DFT results

1. adsorbed SiH₃Br on Si–Ti-terminated C54-TiSi₂(131) (lattice constants ordered a < b < c): detailed balance with unit sticking on RPBE//rev-vdW-DF2 (remark: the same calculation in rev-vdW-DF2 missed its lab check on binding energies; some starts fell apart, so it may be short-lived) desorption rate constant at 200 °C, log10(k/s⁻¹) 8.7, desorption rate constant at 300 °C, log10(k/s⁻¹) 10.0, desorption rate constant at 400 °C, log10(k/s⁻¹) 10.9
2. Al(hfac)Cl2 adsorbed on Al/Cu-terminated θ-CuAl2(101), hfac: hexafluoroacetylacetonate: detailed balance with unit sticking on optB88-vdW//rev-vdW-DF2 (remark: the same calculation in rev-vdW-DF2 missed its lab check on binding energies; the surface itself rearranges) desorption rate constant at 200 °C, log10(k/s⁻¹) -1.5, desorption rate constant at 300 °C, log10(k/s⁻¹) 2.0, desorption rate constant at 400 °C, log10(k/s⁻¹) 4.4
3. HCHO on the Al-terminated (110) surface of D0₂₃ ZrAl₃: detailed balance with unit sticking on r2SCAN+rVV10//rev-vdW-DF2 (remark: the same calculation in rev-vdW-DF2 missed its lab check on binding energies) desorption rate constant at 200 °C, log10(k/s⁻¹) -3.3, desorption rate constant at 300 °C, log10(k/s⁻¹) 0.1, desorption rate constant at 400 °C, log10(k/s⁻¹) 2.5
4. CH₃CH(CH₃)NCHCHNC(CH₂)CH₃ surface species on a NiAl(100) slab with aluminum termination: detailed balance with unit sticking on r2SCAN+rVV10//rev-vdW-DF2 (remark: the same calculation in rev-vdW-DF2 missed its lab check on binding energies) desorption rate constant at 200 °C, log10(k/s⁻¹) -35.9, desorption rate constant at 300 °C, log10(k/s⁻¹) -25.9, desorption rate constant at 400 °C, log10(k/s⁻¹) -18.9
5. CH3NC(CH3)NCH2 adsorbed on Al/Cu-terminated η2-CuAl(001) (axes b < c < a): detailed balance with unit sticking on RPBE//rev-vdW-DF2 (remark: the same calculation in rev-vdW-DF2 missed its lab check on binding energies) desorption rate constant at 200 °C, log10(k/s⁻¹) -5.5, desorption rate constant at 300 °C, log10(k/s⁻¹) -1.2, desorption rate constant at 400 °C, log10(k/s⁻¹) 1.9